DFT results

Q: What does r²SCAN+rVV10 give for Fe3Pt2Cu (space group Cmmm)?
A: The largest plasma energy ħω_p along any direction is 6.04 eV and the ω_p²(majority spin) − ω_p²(minority spin) is 18.4 eV².